First-principles data

| formula | system | method | remark | Ta 4f7/2 binding energy (referenced to the Fermi level, calibrated to one measured line) [eV] | Ta 4f7/2 binding energy shift relative to the substrate peak [eV] | initial-state component of the Ta 4f7/2 binding energy shift with respect to the substrate line [eV] | final-state (screening) contribution to the Ta 4f7/2 binding energy shift from the substrate line [eV] |
|---|---|---|---|---|---|---|---|
| bare Ta(110) | surface Ta atom (bonded to H and 10 Ta; level with the adsorbate-free surface's top heavy atom; one of 2 alike) beside reacted SiH2Cl2 (split into SiH (on Ta), H (on Ta) and 2 × Cl (on Ta)), coverage 0.81 per nm² | r2SCAN ΔSCF on r2SCAN+rVV10 geometries | its lab check passed, but had no case like this; other products may be lower | 21.85 | 0.28 | 0.37 | -0.09 |